Calculated properties

| Crystal | Symmetry | Functional | Remark | Formation enthalpy [eV atom⁻¹] |
|---|---|---|---|---|
| NbAlB<sub>4</sub> | Pmmm | RPBE | doubtful: it includes the strain energy of another functional's geometry | -0.4 |